| compound | space group | system | theory | remark | E − E(Pm order, 62% unlike pairs) [meV atom⁻¹] |
|---|---|---|---|---|---|
| In2GaAlP2As2 | P1 | - | PBE+D3(BJ) | doubtful: it includes the strain energy of another functional's geometry | 0.271 |
| InGaAl₂P₄ | Pm, #6 | Pm order with 46% unlike pairs | LDA | - | 0.062 |
| In₄NPAs₂ | P1, #1 | - | HSE06 | doubtful: it includes the strain energy of another functional's geometry | 4.801 |